Simulation summary

compound	space group	theory	mixing energy relative to Tl<sub>3</sub>Ga<sub>3</sub>Se<sub>4</sub>Te<sub>2</sub> and Tl<sub>3</sub>Al<sub>3</sub>Se<sub>4</sub>Te<sub>2</sub> in the Cm structure [meV per atom]
Tl<sub>3</sub>AlGa<sub>2</sub>Se<sub>4</sub>Te<sub>2</sub>	Cm	rVV10	1.369